Simulation summary

Within r2SCAN, of the electrons alone, at long wavelengths, CeTh6ZrO16 (R-3m) is found to have a Δn of 0.022 and a refractive index of 2.221.
Within DFT-LDA, a H interstitial in Ni16GaSi31 (I-43m) is found to have a binding energy for single-H insertion of -1.29 eV, a volume occupied by a single inserted H atom of 4.3 Å3 and a change in total magnetic moment of the cell on adding one H atom of 0.00 μB.
Within GGA-PBEsol, the (211) surface of La4NiBi2 (I-42d) (no spin) is found to have a specific surface energy of 0.8 J/m^2.
Within HSE06 without dispersion (on r2SCAN+D4's structures), LiBiO2(OH)2 (C2/m) (scheme: MBD-FI, parts: layers) is found to have an E_exf (HSE06, no dispersion) of 28.9 meV Å⁻².
Within r²SCAN, Zr8GeSi7 (Pm) is found to have a B_0 of 147 GPa.
Within r²SCAN, Sr3SbBr3 (Pm-3m) is found to have an elastic shear modulus of 18 GPa and a tensile modulus of 45 GPa.
The (110) facet of VSbO5 (C2/c) was studied in r2SCAN+rVV10, where its specific surface energy equals 0.8 J/m^2.
The (20-1) facet of Sc3NiSi3 (C2/m) (no spin) was studied in r²SCAN, where its workfunction equals 3.0 eV.
Ti2Ni4Pd5Zn (P4/mmm) was studied in r²SCAN, where its B_0 equals 194 GPa.
BiCuP2Se6 (C2/c) was studied in HSE06+D3, where its formation enthalpy equals -0.2 eV/atom.
Within r2SCAN+U, the neutral O vacancy in NiSeO4 (Cmcm) is found to have a change in net spin moment caused by a single vacancy of 0.00 μB.
MgPdTe (F-43m) was studied in r2SCAN+rVV10, where its formation enthalpy equals -0.7 eV/atom.
Zn2NiO4 (Cmmm) was studied in r²SCAN, where its max. atomic moment equals 0.51 μB, its J_s equals 0.13 T, its spin polarization ratio at the Fermi energy (absolute value) equals 24 % and its energy gain of the FM state over the most stable alternative spin configuration equals 28 meV per magnetic atom.
Mo4SiB4 (P-4m2) was studied in r²SCAN, where its crystallographic density D_x equals 8.02 g/cm³, its energy above the convex hull of competing phases equals 95 meV/atom, its cohesive energy per atom equals 6.18 eV/atom and its total density of states (TDOS) at E_F equals 0.38 per eV per atom.
Within r²SCAN, inverse trirutile Cr2WO6 (P42/mnm) is found to have an overpotential for water oxidation to O₂ of 0.76 V, a reaction free energy of the OH* → O* step of 1.06 eV, a ΔG(*OH) of 0.78 eV and an abs(ΔG_O* − ΔG_OH* − 1.6 eV) of 0.54 eV.
Ba4CaLaFe6O16 (P4/mmm) was studied in r2SCAN+U, where its elastic shear modulus equals 75 GPa and its tensile modulus equals 192 GPa.
The (010) facet of SrCuAuO4 (C2/c) (slab: large) was studied in the study of adsorption in HSE06 (starting from r2SCAN's structures), where its adsorption energy E_ads of OH calculated with the HSE06 hybrid functional equals 0.73 eV.
Tm16BiTe26 (C2/m) was studied in r2SCAN+rVV10, where its formation enthalpy equals -1.5 eV/atom.
IrVO4 (I41md) was studied in HSE, where its max. atomic moment equals 0.86 μB and its J_s equals 0.38 T.
KCuZnTiSe3S (Ama2) was studied in r²SCAN, where its elastic shear modulus equals 11 GPa and its tensile modulus equals 28 GPa.
The neutral O vacancy in PbCdTeO6 (P312) (O-rich) was studied in r²SCAN, where its E_form equals 2.3 eV.
Within HSE06+D3, Au4Sb4P8IF47 (P1) is found to have a calculated band gap of 4.8 eV.
A H interstitial in InN was studied in a hydrogen-like model (on r2SCAN's band mass) (remark: a hydrogen-like estimate), where its donor energy level below the bottom of the conduction band equals 0.00 eV and its deepest defect energy level (above the VBM or below the CBM, whichever is closer) equals 0.00 eV.
GdBi16InAs6Te18 (P1) was studied in r2SCAN+rVV10 (remark: the magnetic order is undecided), where its net spin moment equals 0.2 μB per atom.